## Pd2PtAl6 (space group Immm)
r2SCAN results
ΔHf: -0.74 eV per atom

## monoclinic Tl2PtI6 (thallium platinum iodide) (space group P21/c)
r2SCAN+rVV10 results
ΔHf: -0.45 eV per atom

## tetragonal intermetallic InSnBi (space group I41md)
r2SCAN+rVV10 results
ΔHf: 0.04 eV per atom

## monoclinic Ag4Li2As2TeS7 (space group Pm)
r2SCAN results
ΔHf: -0.37 eV per atom

## orthorhombic TaHf5Ba6O17N (space group Pmmm)
r2SCAN results
ΔHf: -3.48 eV per atom

## VMoO5 (space group P4/nmm)
HSE06 results
ΔHf: -2.22 eV per atom

## CIPS (CIPS)
r2SCAN+rVV10 results
ΔHf: -0.45 eV per atom

## Ti2SiC MAX phase
r2SCAN results
ΔHf: -0.86 eV per atom

## rhombohedral Sc3H2S2 (space group R-3m)
r2SCAN results
ΔHf: -1.53 eV per atom

## tetragonal GeVO4 (space group I41md)
r2SCAN+U results
ΔHf: -2.20 eV per atom

## tetragonal Ca2Ge7O16 (space group P-4b2)
HSE06 results
ΔHf: -2.00 eV per atom

## orthorhombic Na6LaSb3 (sodium lanthanum antimonide) (space group Immm)
HSE06 results
ΔHf: -0.64 eV per atom

## DyTm3Hg4 (space group Im-3m)
r2SCAN results
ΔHf: -0.58 eV per atom

## TeO2 (space group Fdd2)
HSE06 results
ΔHf: -0.92 eV per atom
observed: TeO2 (P41212): formation enthalpy -323.42 kJ/mol (298 K)

## monoclinic Be2SiS4 (space group P21)
r2SCAN+rVV10 results
ΔHf: -1.00 eV per atom

## orthorhombic Dy9S8F11 (space group Imm2)
r2SCAN+rVV10 results
ΔHf: -3.57 eV per atom

## Ba3Al4O9 (space group P-31c)
r2SCAN results
ΔHf: -3.14 eV per atom

## trigonal Hf2NaBO2 (space group P-3m1)
r2SCAN results
ΔHf: -2.08 eV per atom

## tetragonal BeH2 (beryllium hydride) (space group P41212)
HSE06 results
ΔHf: -0.07 eV per atom
observed: BeH2 (phase not stated): formation enthalpy -4.6 kcal/mol (298.15 K)

## orthorhombic Pd5Au2O8 (palladium gold oxide) (space group Fdd2)
r2SCAN results
ΔHf: -0.42 eV per atom

## Cu13Mg6Co3InSb3O26 (space group R3)
r2SCAN+U results
ΔHf: -1.53 eV per atom

## orthorhombic intermetallic CaIrGa4 (space group Pmma)
r2SCAN results
ΔHf: -0.55 eV per atom

## triclinic Sn3Al2BiP2S12Br (space group P1)
r2SCAN+rVV10 results
ΔHf: -0.59 eV per atom

## orthorhombic TiNb4N14 (titanium niobium nitride) (space group Cmmm)
r2SCAN results
ΔHf: -0.68 eV per atom